Simulation summary

InAlPAs(010) surface [Cm], 8.2 Å thin film by HSE06 -> conduction band minimum below the vacuum level 3.81 eV
KZnP(11$\bar{2}$0) surface [P6$_3$/mmc], 8.1 Å thin film by rVV10 -> conduction band minimum below the vacuum level 2.78 eV
ordered Mg$_{0.5}$Zn$_{0.5}$Te(010) surface [Pna2$_1$], 8.9 Å thin film by r2SCAN -> conduction band minimum below the vacuum level 2.98 eV
CoPt$_2$O$_6$(10$\bar{1}$1) surface [P$\bar{3}$1m], 12.0 Å thin film by HSE06 (remark: doubtful) -> conduction band minimum below the vacuum level 5.62 eV
SrBeAsH(11$\bar{2}$0) surface [P3m1], 9.9 Å thin film by r2SCAN+D3(BJ) -> conduction band minimum below the vacuum level 2.71 eV
LuAgTe2 [P-421m], (101) surface, 7.7 Å film by AM05 -> conduction band minimum below the vacuum level 3.78 eV
CdSiSb$_2$, (110) slab, ~9 Å thick, indexed on the ordered crystal's axes, outermost Sb replaced by Bi by r2SCAN -> conduction band minimum below the vacuum level 4.28 eV
BaScAuS$_3$(110) surface [Cmcm], 7.6 Å thin film by HSE06 -> conduction band minimum below the vacuum level 2.90 eV
Sr$_5$CaO$_6$(010) surface [C2/m], 16.1 Å thin film by HSE12 -> conduction band minimum below the vacuum level 0.93 eV
SnPtS2Se2, neutral Sn vacancy in a sheet, 36-atom cell by r2SCAN+D3(BJ)-ATM (remark: doubtful) -> conduction band minimum below the vacuum level 4.84 eV
Pt3NiO8, sheet by BEEF-vdW -> conduction band minimum below the vacuum level 6.71 eV
GeAsSe, P substituting for As in a sheet, 1 in 12 by r2SCAN -> conduction band minimum below the vacuum level 4.07 eV
CdAt2 [P-3m1], sheet, 3 layers by r2SCAN+D3(BJ) -> conduction band minimum below the vacuum level 3.95 eV
LaAgSeTe [R-3m], (11-20) surface, 9.5 Å film by LDA -> conduction band minimum below the vacuum level 3.39 eV
CuInS$_2$ (copper indium sulfide) [Pna2$_1$], (010)-oriented surface, 15.5 Å thin film by r2SCAN+D3(BJ) -> conduction band minimum below the vacuum level 4.38 eV; vs expt.: CuInS2 (chalcopyrite, I-42d): electron affinity 4.04 eV
Ag$_2$HgGeS$_3$Te(010) surface [Cm], 4.0 Å thin film by HSE06 -> conduction band minimum below the vacuum level 3.67 eV
TaVO$_5$(100) surface [P4/n], 10.2 Å thin film by r2SCAN (remark: doubtful: the cell's symmetry or starting geometry may have kept it from a lower structure) -> conduction band minimum below the vacuum level 5.76 eV
GeSSe [Pmm2], sheet, 3 layers by HSE06+D3 (remark: doubtful) -> conduction band minimum below the vacuum level 3.70 eV
Sn2Ge3C [P3m1], (11-20) surface, 3.9 Å film by r2SCAN -> conduction band minimum below the vacuum level 4.19 eV
Cd3Zn2Se2Te3 [Imm2], (100) surface, 4.3 Å film by PBEsol+D3(BJ) -> conduction band minimum below the vacuum level 3.68 eV
La$_2$NBi(100) surface [P4/nmm], 4.8 Å thin film by HSE06 (remark: doubtful: this k-mesh is coarse for a metal) -> conduction band minimum below the vacuum level 2.24 eV
CaGeSeO6 [P312], (11-20) surface, 4.9 Å film by rVV10 -> conduction band minimum below the vacuum level 3.89 eV
ordered InTe$_{0.5}$S$_{0.5}$ [R3m], 2D sheet, 2L by r2SCAN+D3(BJ) (remark: doubtful) -> conduction band minimum below the vacuum level 5.02 eV
BaCaCdPAs [Cmc21], (110) surface, 12.7 Å film by vdW-DF -> conduction band minimum below the vacuum level 1.61 eV
ordered GaP$_{0.5}$Sb$_{0.5}$(110) surface [I$\bar{4}$2d], 8.2 Å thin film by HSE06 -> conduction band minimum below the vacuum level 3.82 eV
CsInBr3 [R-3], (10-10) surface, 9.4 Å film by GAM -> conduction band minimum below the vacuum level 4.01 eV
NiWO4 [P21/c], (001) surface, 10.0 Å film by PBEsol -> conduction band minimum below the vacuum level 5.68 eV
KCuCl$_2$, (11$\bar{2}$0) slab, ~10 Å thick, indexed on the ordered crystal's axes, outermost K replaced by Cs by PBEsol -> conduction band minimum below the vacuum level 1.82 eV
Al$_2$V$_2$O$_7$(001) surface [C2/c], 4.8 Å thin film by HSE06 -> conduction band minimum below the vacuum level 3.94 eV
Cs$_2$LiFeCl$_6$, (110) slab, thickness: approx. 14 Å by HISS (remark: not the ground state) -> conduction band minimum below the vacuum level 4.84 eV
Al$_2$NP(010) surface [Cm], 5.2 Å thin film by r2SCAN -> conduction band minimum below the vacuum level 4.15 eV
SiS$_2$ (silicon disulfide) [Pna2$_1$], (100)-oriented surface, 11.7 Å thin film by LDA -> conduction band minimum below the vacuum level 5.07 eV